Calculated properties

near-interface V_O, amorphous HfO2 on 1L WSe2 (site in the amorphous HfO2 film, 2.0 Å off interface 2, CN = 3 (Hf)) was studied in r2SCAN+rVV10 (remark: one site in one model; one charge is only metastable; a lower structure may be missing; the same calculation in HSE06 missed its lab check), where its +2/+1 transition energy above the valence-band top of single-layer WSe2 equals 1.48 eV.